Simulation summary

## (111) facet of MgO, hydroxylated to 13.1 bridging OH per nm², Br atom (no bond to the surface; accepting 3 H bonds from O) of reacted HBr (split into Br (with no bond to the surface) and H (on O)), coverage 1.09 per nm²
PBEsol ΔSCF on r²SCAN+rVV10 geometries results
remark: its lab check passed, but had no case like this; other products may be lower
binding energy Eb of the bromine 3d5/2 level with respect to the vacuum level of the surface without adsorbates (calibrated to one measured line): 70.90 eV

## Ir(111)-(2×2)-O (θ = 1/4, fcc sites), Br atom (bonded to Ti, and to Ir of the surface; one of 3 alike) of intact adsorbed TiBr4, coverage 0.98 per nm²
r²SCAN ΔSCF on r²SCAN+rVV10 geometries results
remark: its lab check passed, but had no case like this; at best metastable, as a reacted form is lower; a bond of the surface opens
Br 3d5/2 binding energy (referenced to the Fermi level, calibrated to one measured line): 68.49 eV

## AlN(0001) with 0.75 ML OH and 0.25 ML H2O together capping every top Al atom, Br atom (no bond to the surface; accepting 3 H bonds from O) of reacted HBr (split into Br (with no bond to the surface) and H (on O)), coverage 1.00 per nm²
r²SCAN ΔSCF on r²SCAN+rVV10 geometries results
remark: its lab check passed, but had no case like this; the slab has an unscreened polarization field; the surface is metastable, as it has a lower form; the slab's own field lowers the top's lines by roughly 0.55 eV against the substrate's; other products may be lower
binding energy Eb of the bromine 3d5/2 level with respect to the vacuum level of the surface without adsorbates (calibrated to one measured line): 72.73 eV

## amorphous SiO2 with 4.1 OH per nm², Br atom (in AlBr; bonded to Al) of the adsorbed product of the step O-H* + O-AlBr2* → (O)2AlBr* + HBr (earlier: AlBr3 monomer binds at O-H and loses Br as HBr), coverage 0.69 per nm²
PBEsol ΔSCF on r²SCAN+rVV10 geometries results
remark: its lab check passed, but had no case like this; one small patch, and a learned potential made the glass; the surface is metastable, as it has a lower form; the product may have lower forms
binding energy Eb of the bromine 3d5/2 level with respect to the vacuum level of the surface without adsorbates (calibrated to one measured line): 75.15 eV